Simulation summary

formula, space group, method, result
hexagonal As1 Au1 Yb1, "P6_3/mmc, No. 194", DFT-HSE06, theoretical electronic band gap 0.0 eV
orthorhombic Co4 Pd9 Ti11, "Cmmm, No. 65", DFT-r2SCAN, number of electrons in occupied 3d states per Ti atom 2.8; occupied Ti 3d band centre relative to EF -2.10 eV; number of electrons in occupied 3d states per Co atom 7.9; occupied Co 3d band centre relative to EF -2.17 eV; number of electrons in occupied 4d states per Pd atom 9.2; occupied Pd 4d band centre relative to EF -3.77 eV
Zr4GaGe, I422, DFT-r2SCAN, number of electrons in occupied 4d states per Zr atom 3.0; occupied Zr 4d band centre relative to EF -1.21 eV; number of electrons in occupied 4s states per Ga atom 1.1; occupied Ga 4s band centre relative to EF -6.29 eV; number of electrons in occupied 4p states per Ga atom 2.4; occupied Ga 4p band centre relative to EF -2.10 eV
monoclinic Sc1 Se4 Ti2, "C2/m, No. 12", DFT-HSE06, theoretical min. direct gap 0.88 eV